| formula | symmetry | system | functional | mean density of states in a window of roughly ±0.2 eV centred on EF [states/eV per atom] |
|---|---|---|---|---|
| Nb₄As₃P | Cm, No. 8 | (010) surface plane, d_slab = 8.5 Å | r2SCAN | 0.602 |